AlSc (space group Pm-3m, #221), Ag diffusing by the vacancy mechanism, Al-site substitutional–vacancy pair, vacancy also on the Al site | PBEsol on r2SCAN geometries (remark: not checked against measurements) | binding energy of the solute–vacancy pair (positive values mean binding) 0.01 eV
Ta$_{2}$C (space group P-3m1, #164), Zn diffusing by the vacancy mechanism, Ta-site substitutional–vacancy pair, vacancy also on the Ta site | PBEsol on r2SCAN geometries (remark: not checked against measurements) | binding energy of the solute–vacancy pair (positive values mean binding) 0.87 eV
TiB2 (space group P6/mmm), V migration by the vacancy mechanism, on Ti's site, paired with a vacancy of Ti | PBEsol on r2SCAN geometries (remark: not checked against measurements; may not be converged with the cell's size) | binding energy of the solute–vacancy pair (positive values mean binding) 0.26 eV
NbSi$_{2}$ (space group P6$_{2}$22, #180), Zn diffusing by the vacancy mechanism, Si-site substitutional–vacancy pair, vacancy also on the Si site | PBEsol on r2SCAN geometries (remark: not checked against measurements) | binding energy of the solute–vacancy pair (positive values mean binding) -0.01 eV
AlIr (space group Pm-3m, #221), K diffusing by the vacancy mechanism, Al-site substitutional–vacancy pair, vacancy also on the Al site | optB86b-vdW on r2SCAN geometries (remark: not checked against measurements; may not be converged with the cell's size) | binding energy of the solute–vacancy pair (positive values mean binding) -0.29 eV
MoSi$_{2}$ (space group I4/mmm, #139), Bi diffusing by the vacancy mechanism, Si-site substitutional–vacancy pair, vacancy also on the Si site | PBEsol on r2SCAN geometries (remark: not checked against measurements; may not be converged with the cell's size) | binding energy of the solute–vacancy pair (positive values mean binding) 1.11 eV
NbN (space group P-6m2, #187), Cd diffusing by the vacancy mechanism, N-site substitutional–vacancy pair, vacancy also on the N site | PBEsol on r2SCAN geometries (remark: not checked against measurements; a structure wasn't relaxed in its final electronic state) | binding energy of the solute–vacancy pair (positive values mean binding) 0.75 eV
AlRh (space group Pm-3m, #221), Co diffusing by the vacancy mechanism, Al-site substitutional–vacancy pair, vacancy also on the Al site | RPBE on r2SCAN geometries (remark: not checked against measurements) | binding energy of the solute–vacancy pair (positive values mean binding) -0.15 eV